With r2SCAN, we obtain for CaYCu₄Si₄ (No. 123) a Ca 3d PDOS at EF (states/eV/Ca atom) of 0.20, an Y 4d PDOS at EF (states/eV/Y atom) of 0.34, a Cu 3d PDOS at EF (states/eV/Cu atom) of 0.095 and a Si 3p PDOS at EF (states/eV/Si atom) of 0.29.